Calculated properties

1. zincblende gallium arsenide [F-43m], H interstitial defect (H_i), charge -1, atom: As with 4 Ga at 2.44 to 2.91 Å, 4.6 Å from the defect: r²SCAN ground-state q_Bader(As) -0.62 e, Bader charge difference Δq of As (defective minus pristine crystal) 0.05 e